Bi2Sn3Te2S4 in R-3m, p-type transport
functional: r2SCAN+SOC
remark: The undoped crystal's own electrons and holes change the coefficient by 10 μV/K or more up to 10¹⁹ per cm³ at 300 K, up to 10²⁰ at 600 K and up to 10²⁰ at 900 K, and the second set's often at heavier doping and lower temperature too. Those values hang on the gap, and on giving electrons and holes the same relaxation time. r2SCAN usually makes a gap too narrow. HSE06 gives these bands a gap of 0.12 eV
maximum S²σ/τ at 300 K: 16 ×10¹⁰ W/(m K² s)
maximum S²σ/τ at 600 K: 31 ×10¹⁰ W/(m K² s)
maximum S²σ/τ at 900 K: 39 ×10¹⁰ W/(m K² s)

Bi4In2S9 in P-3c1, p-type transport
functional: HSE06+SOC
maximum S²σ/τ at 600 K: 8.0 ×10¹⁰ W/(m K² s)
maximum S²σ/τ at 900 K: 12 ×10¹⁰ W/(m K² s)

Ge2Sb2Se5 in P-3m1, p-type transport
functional: r2SCAN+SOC
remark: The undoped crystal's own electrons and holes change the coefficient by 10 μV/K or more up to 10¹⁸ per cm³ at 600 K and up to 10¹⁹ at 900 K, and the second set's often at heavier doping and lower temperature too. Those values hang on the gap, and on giving electrons and holes the same relaxation time. r2SCAN usually makes a gap too narrow. HSE06 gives these bands a gap of 0.38 eV
maximum S²σ/τ at 300 K: 22 ×10¹⁰ W/(m K² s)
maximum S²σ/τ at 600 K: 60 ×10¹⁰ W/(m K² s)
maximum S²σ/τ at 900 K: 86 ×10¹⁰ W/(m K² s)

Ba2LuBiO6 in R-3, holes
functional: HSE06+SOC
maximum S²σ/τ at 300 K: 47 ×10¹⁰ W/(m K² s)
maximum S²σ/τ at 600 K: 78 ×10¹⁰ W/(m K² s)
maximum S²σ/τ at 900 K: 89 ×10¹⁰ W/(m K² s)

BaPdAs2 in Cmcm, electrons
functional: r2SCAN+SOC
remark: The undoped crystal's own electrons and holes change the coefficient by 10 μV/K or more up to 10²¹ per cm³ at 300 K, up to 10²¹ at 600 K and up to 10²¹ at 900 K, and the second set's often at heavier doping and lower temperature too. Those values, of which some even have their sign reversed, hang on the overlap, and on giving electrons and holes the same relaxation time. r2SCAN can close a real gap
maximum S²σ/τ at 600 K: 0.58 ×10¹⁰ W/(m K² s)

Mo2SeS3 in P-6m2, holes
functional: r2SCAN+SOC
remark: The undoped crystal's own electrons and holes change the coefficient by 10 μV/K or more up to 10¹⁹ per cm³ at 900 K, and the second set's often at heavier doping and lower temperature too. Those values hang on the gap, and on giving electrons and holes the same relaxation time. r2SCAN usually makes a gap too narrow
maximum S²σ/τ at 300 K: 5.4 ×10¹⁰ W/(m K² s)
maximum S²σ/τ at 600 K: 14 ×10¹⁰ W/(m K² s)
maximum S²σ/τ at 900 K: 25 ×10¹⁰ W/(m K² s)

Ba6Hf5S16 in I4/mmm, holes
functional: r2SCAN+SOC
remark: The undoped crystal's own electrons and holes change the coefficient by 10 μV/K or more up to 10¹⁹ per cm³ at 900 K, and the second set's often at heavier doping and lower temperature too. Those values, of which some even have their sign reversed, hang on the gap, and on giving electrons and holes the same relaxation time. r2SCAN usually makes a gap too narrow. HSE06 gives these bands a gap of 1.32 eV
maximum S²σ/τ at 300 K: 14 ×10¹⁰ W/(m K² s)
maximum S²σ/τ at 600 K: 26 ×10¹⁰ W/(m K² s)
maximum S²σ/τ at 900 K: 39 ×10¹⁰ W/(m K² s)

Sb2AsS2 in C2/m, p-type transport
functional: HSE06+SOC
maximum S²σ/τ at 600 K for abs(S) ≥ 100 μV/K: 6.6 ×10¹⁰ W/(m K² s)

Ba2OTe in P4/nmm, p-type transport
functional: r2SCAN+SOC
maximum S²σ/τ at 300 K for abs(S) ≥ 100 μV/K: 12 ×10¹⁰ W/(m K² s)

Y3WB7 in Cmcm, n-type carriers
functional: r2SCAN+SOC
remark: The undoped crystal's own electrons and holes change the coefficient by 10 μV/K or more up to 10²¹ per cm³ at 300 K, up to 10²¹ at 600 K and up to 10²¹ at 900 K, and the second set's often at heavier doping and lower temperature too. Those values hang on the overlap, and on giving electrons and holes the same relaxation time. r2SCAN can close a real gap. HSE06 gives these bands no gap
maximum S²σ/τ at 300 K: 5.6 ×10¹⁰ W/(m K² s)

Ag4P2S7 in C2/c, p-type transport
functional: r2SCAN+SOC
maximum S²σ/τ at 900 K: 17 ×10¹⁰ W/(m K² s)

MgZn4O5 in P3m1, electrons
functional: r2SCAN+SOC
maximum S²σ/τ at 300 K: 1.9 ×10¹⁰ W/(m K² s)
maximum S²σ/τ at 600 K: 4.0 ×10¹⁰ W/(m K² s)
maximum S²σ/τ at 900 K: 6.1 ×10¹⁰ W/(m K² s)

BiScO3 in C2/c, holes
functional: HSE06+SOC
maximum S²σ/τ at 300 K: 11 ×10¹⁰ W/(m K² s)
maximum S²σ/τ at 600 K: 25 ×10¹⁰ W/(m K² s)
maximum S²σ/τ at 900 K: 32 ×10¹⁰ W/(m K² s)

Cs2KRh(CN)6 in P21/c, electrons
functional: HSE06+SOC
remark: The electrons are so heavy that they may hop rather than move in bands, which the calculation assumes
maximum S²σ/τ at 300 K: 3.0 ×10¹⁰ W/(m K² s)
maximum S²σ/τ at 600 K: 2.1 ×10¹⁰ W/(m K² s)
maximum S²σ/τ at 900 K: 1.7 ×10¹⁰ W/(m K² s)

perovskite SrHfS3, p-type transport
functional: HSE06+SOC
maximum S²σ/τ at 600 K: 16 ×10¹⁰ W/(m K² s)

Ba2NbN3 in C2/c, p-type transport
functional: r2SCAN+SOC
maximum S²σ/τ at 300 K: 8.3 ×10¹⁰ W/(m K² s)
maximum S²σ/τ at 600 K: 13 ×10¹⁰ W/(m K² s)